First-principles data

At the BEEF-vdW level, antimony replacing sulfur (SbS) (site 3 of 8) in Sn3NbS8 in P3m1 (1 out of 24) shows an average DOS within approximately ±0.4 eV of the Fermi level of 0.314 states/eV per atom. At the r2SCAN level, Sn3AuSr3 in P-1 shows an average DOS within approximately ±0.4 eV of the Fermi level of 0.283 states/eV per atom. At the r2SCAN level, gold replacing nickel (AuNi) in Cu4Ni2Ca in I4/mmm (1 out of 8) shows an average DOS within approximately ±0.4 eV of the Fermi level of 0.561 states/eV per atom. At the EV93 level, Nb substituting for Ta in Zr3TaS8 in R-3m (1 in 4) shows an average DOS within approximately ±0.4 eV of the Fermi level of 0.335 states/eV per atom. According to r2SCAN, MoNbGe4 in C2/m has an average DOS within approximately ±0.4 eV of the Fermi level of 0.305 states/eV per atom. At the LDA level, phosphorus replacing oxygen (PO) in copper monoxide in P42/mmc (dopant: P, 12.5%) shows an average DOS within approximately ±0.4 eV of the Fermi level of 0.453 states/eV per atom. At the r2SCAN level, the neutral carbon vacancy (VC) in Ta4C2SiGe in P-6m2 (periodic cell with 32 atoms) shows an average DOS within approximately ±0.4 eV of the Fermi level of 0.384 states/eV per atom. At the BEEF-vdW level, MnMoNb6 in Cmmm shows an average DOS within approximately ±0.4 eV of the Fermi level of 0.929 states/eV per atom. At the HSE06 level, Fe5Pt4Pd in P2/m shows an average DOS within approximately ±0.4 eV of the Fermi level of 0.222 states/eV per atom, a DOS spin polarization near EF of -33.71 % and a maximum atom-resolved spin moment of 3.661 μB. At the PBEsol level, the neutral iridium vacancy (VIr) in In3Ir in Cmcm (periodic cell with 24 atoms) shows an average DOS within approximately ±0.4 eV of the Fermi level of 0.371 states/eV per atom. According to PBEsol, a neutral hafnium antisite on the titanium site (HfTi) (site 1 of 3) in ordered Hf0.5Ti1.5Pd in P4mm (periodic cell with 24 atoms) has an average DOS within approximately ±0.4 eV of the Fermi level of 0.734 states/eV per atom. At the vdW-DF-C09 level, platinum replacing iridium (PtIr) in IrLaSr in P21/m (1 out of 8) shows an average DOS within approximately ±0.4 eV of the Fermi level of 0.582 states/eV per atom. At the LDA level, nickel monosilicide in Pmmn shows an average DOS within approximately ±0.4 eV of the Fermi level of 0.268 states/eV per atom. According to r2SCAN, gallium replacing germanium (GaGe) (site 1 of 2) in La8Ge5Bi in I-4 (1 out of 10) has an average DOS within approximately ±0.4 eV of the Fermi level of 0.581 states/eV per atom. At the PBEsol level, the neutral hafnium vacancy (VHf) (site 2 of 2) in ordered Hf0.6Ti0.4C in Immm (periodic cell with 30 atoms) shows an average DOS within approximately ±0.4 eV of the Fermi level of 0.279 states/eV per atom. At the HSE06 level, SnPd5Y in P4/mmm shows an average DOS within approximately ±0.4 eV of the Fermi level of 0.159 states/eV per atom.